crystal  space group  system  functional  remark  energy of substitution [eV]
hafnium tantalum carbide Hf2Ta4C5  C2/m  nitrogen atom occupying a carbon lattice site (N_{C}) (next to 6 Hf), substituted fraction x = 1/15  r2SCAN+rVV10  doubtful: it includes the strain energy of another functional's geometry  -1.67
calcium copper oxide Ca2CuO3  Immm  lithium atom occupying a copper lattice site (Li_{Cu}), substituted fraction x = 1/5  r2SCAN+SOC  doubtful: it includes the strain energy of another functional's geometry  -1.65
Sc5AsTe5  C2/m  lutetium atom occupying a scandium lattice site (Lu_{Sc}) (site 3 of 3), substituted fraction x = 1/20  DFT-HSE06  -  -0.12
yttrium tungsten nitride YWN2  Pnma  oxygen atom occupying a nitrogen lattice site (O_{N}) (next to 3 W and 3 Y), substituted fraction x = 1/16  r2SCAN+D3(BJ)-ATM  -  -1.78
D022 VAl3  -  beryllium atom occupying an aluminum lattice site (Be_{Al}) (site 2 of 2), substituted fraction x = 1/27  DFT-r2SCAN  -  0.61
La-Pt-Cu compound La4Pt3Cu  Pmm2  palladium atom occupying a platinum lattice site (Pd_{Pt}) (site 3 of 3), substituted fraction x = 1/12  DFT-PBEsol  -  0.70
MgI2  P3m1  Se substituting for I (site 3 of 6), 1 in 24  r2SCAN+D3(BJ)  -  1.91
HgZnSTe  P63mc  iodine atom occupying a tellurium lattice site (I_{Te}), substituted fraction x = 1/8  revTPSS  doubtful: it includes the strain energy of another functional's geometry  0.26
yttrium ruthenium cobalt silicide Y2Ru3CoSi4  P-4m2  iron atom occupying a cobalt lattice site (Fe_{Co}), substituted fraction x = 1/4  vdW-DF2  doubtful: it includes the strain energy of another functional's geometry  0.44
Sn4GeS4Se  Cm  Sb substituting for Sn (site 1 of 4), 1 in 12  DFT-HSE06  doubtful: it includes the strain energy of another functional's geometry  1.21
ScZrTe  P4/nmm  In substituting for Sc, 1 in 8  DFT-HSE06  -  2.60
Ti-Pt-Al compound Ti6Pt7Al16  Fm-3m  silver atom occupying a platinum lattice site (Ag_{Pt}) (site 1 of 2), substituted fraction x = 1/7  optB86b-vdW  doubtful: it includes the strain energy of another functional's geometry  3.01
Sc10Sb3Te3  P-62m  I substituting for Te, 1 in 6  AM05  doubtful: it includes the strain energy of another functional's geometry  1.50
lanthanum platinum copper germanide La2PtCuGe4  C2  zirconium atom occupying a lanthanum lattice site (Zr_{La}) (next to 4 Cu, 10 Ge and 1 Pt), substituted fraction x = 1/8  DFT-HSE06  -  2.41
gold copper gallium telluride AuCu2GaTe4  I-42m  silicon atom occupying a gallium lattice site (Si_{Ga}), substituted fraction x = 1/4  r2SCAN+SOC  doubtful: it includes the strain energy of another functional's geometry  0.70
NbSnS2Se2  P-3m1  Fe substituting for Sn, 1 in 4  MACE-MPA-0 (machine-learned potential)  doubtful: it includes the strain energy of another functional's geometry  0.27